We ran r²SCAN molecular dynamics on the recoil ejection of Cu from the surface of pristine Cu₂O(111) (kick along the outward normal to the Cu atom, which has 1 Cu-O bond to the surface and lies 1.23 Å below the highest atom, 1.24 nm² cell at 0 K) (remark: not checked against measurements; may be off, as the trajectory didn't conserve energy well) and found that its est. post-escape outward K.E. of Cu (recoil energy 4.418 eV) is 0.09 eV.